Cd4SeTe3 (R3m)
functional: SevenNet-0 (machine-learned potential)
mean atomic volume: 34.8 Å³ per atom